First-principles data

[AM05] CdScAlS₂Te₂ (No. 5): hole effective mass (harmonic mean over directions) = 0.808 m_0
[GLLB-SC] BaBiSe₂F (No. 129), +1.5% uniaxial strain along [110]: hole effective mass (harmonic mean over directions) = 0.340 m_0
[DFT-r2SCAN] KCaHgSb (P-43m): hole effective mass (harmonic mean over directions) = 0.411 m_0, arithmetic mean of the Voigt and Reuss shear moduli = 18.68 GPa, E_Hill = 45.45 GPa, elastic stiffness coefficient c11 = 54.07 GPa, elastic stiffness coefficient c12 = 13.09 GPa
[DFT-PBEsol] ScSiGeTaO8 (I-4m2), +0.8% biaxial strain in the (001) plane: hole effective mass (harmonic mean over directions) = 2.653 m_0, strain energy = 1.429 meV atom⁻¹, mean biaxial stress (tension positive) = 2.933 GPa
[DFT-PBEsol] coesite (silica), -1% biaxial strain in the (100) plane: hole effective mass (harmonic mean over directions) = 3.297 m_0, median optical transition energy E_med = 12.84 eV, strain energy = 1.730 meV atom⁻¹, mean biaxial stress (tension positive) = -2.012 GPa
[r2SCAN+rVV10] C₂H₁₂Ga₂N₂ (No. 14), at 2 GPa (remark: doubtful): hole effective mass (harmonic mean over directions) = 1.874 m_0
[r2SCAN+D3(BJ)] InGa7Se7S (P3m1): hole effective mass (harmonic mean over directions) = 0.336 m_0
[GFN1-xTB (tight binding)] B₇N₄P₃ (No. 119), +1% uniaxial strain along [100]: hole effective mass (harmonic mean over directions) = 0.524 m_0, strain energy = 1.331 meV atom⁻¹, σ (uniaxial, tension positive) = 5.098 GPa
[r2SCAN+SOC] La2Zr2O7 (Fd-3m), +2.4% biaxial strain in the (111) plane (remark: doubtful): hole effective mass (harmonic mean over directions) = 0.857 m_0
[SCAN+rVV10] C2Cl4N3P (Cmcm), +1% biaxial strain in the (001) plane, other dimensions held: hole effective mass (harmonic mean over directions) = 2.300 m_0
[DFT-r2SCAN] Pb₂Zn₅S₅Se₂ (No. 160): hole effective mass (harmonic mean over directions) = 0.435 m_0
[BEEF-vdW] PbZn₆S₇ (No. 160): hole effective mass (harmonic mean over directions) = 0.566 m_0